Simulation summary

PBEsol predicts that NaGdRuH6 (F-43m) has a theoretical density of 5.600 g/cc, an average nearest-neighbor distance of 1.873 angstrom, a lattice parameter a of 6.985 angstrom and a mean bond length between the Gd site and its 12 nearest neighbours of 2.470 angstrom.